Computed values

Q: What does PBE give for a neutral C vacancy in HfZr3CN3 in Amm2 (32-atom cell)?
A: The density of states within about 0.4 eV of the Fermi level is 0.297 states/eV per atom.

Task: estimate the PBE result for SbGe<sub>2</sub> in P2.
Answer: density of states within about 0.4 eV of the Fermi level 0.471 states/eV per atom

Task: estimate the PBE result for Sb substituting for As (next to 3 Hf and 6 Ru) in Hf3Ru3As2P in P3 (1 in 6).
Answer: density of states within about 0.4 eV of the Fermi level 0.481 states/eV per atom

Task: estimate the PBE result for S substituting for Se in Zr2As3Se in P4mm (1 in 4).
Answer: density of states within about 0.4 eV of the Fermi level 0.246 states/eV per atom